Computed values

We ran rev-vdW-DF2 on the Ru(CH2CHCHCH2)(CO)2* fragmentation step giving Ru(CH2CHCHCH2)(CO)* + CO* on an Ru(0001) slab and found that its Ru-C distance in the transition state (breaking bond) is 2.41 Å, its magnitude of the transition state's imaginary frequency (rigid slab) is 106 cm-1, its net Bader charge on the adsorbate in the transition state is -0.55 e and its zero-point correction to the forward barrier is 0.06 eV.